Calculated properties

formula & symmetry & case & method & remark & result \\
\hline
beta-gallium selenide & - & Ga-site Pd, substituted fraction x = 1/16 & r2SCAN+D3(BJ) & doubtful & cell parameter along the c axis 15.87 Å \\
intermetallic MgPt$_{8}$(110) surface & I4/mmm & slab thickness = 17.6 Å & DFT-PBEsol & - & mean density of states in a window of roughly ±0.2 eV centred on E$_{F}$ 1.063 states/eV per atom \\